[r2SCAN] Hf2MnVPt4 [Cmmm]: net magnetic moment = 0.84 μB/atom
[PBEsol] AuAl [P63/mmc]: density of states within about 0.2 eV of the Fermi level = 0.324 states/eV per atom, mean Fermi velocity = 11.20 10⁵ m/s, Drude plasma energy (mean over directions) = 7.956 eV, Drude plasma energy (in the basal plane) = 8.268 eV, Drude plasma energy (along c) = 7.290 eV, resistivity times mean free path, ρλ (mean over directions) = 9.351 10⁻¹⁶ Ω m²
[r2SCAN] Zr3TiN4O2 [Amm2]: mean distance from Ti to its 5 nearest neighbours = 2.006 Å
[PBEsol] HfCaO3 [No. 148]: lowest optical phonon at the zone centre (negative if imaginary) = 121.8 cm⁻¹, mean electronic relative permittivity = 4.007, long-wavelength refractive index (mean over directions) = 2.002, birefringence (extraordinary less ordinary index) = -0.116
[PBEsol] AlInCaCl4F2 [No. 5]: highest zone-centre vibration of the computed cell = 642.6 cm⁻¹, energy of mixing from CaInAlF6 and CaInAlCl6 in the P312 structure = -13.14 meV/atom
[r2SCAN] GaNb2TiC3 [No. 160]: density of states within about 0.2 eV of the Fermi level = 0.644 states/eV per atom
[r2SCAN] InCoFeV [No. 216] (remark: not the ground state; doubtful): net magnetic moment = 0.64 μB/atom
[PBEsol] AlIn3P2As2 [No. 160]: formation energy = -0.26 eV/atom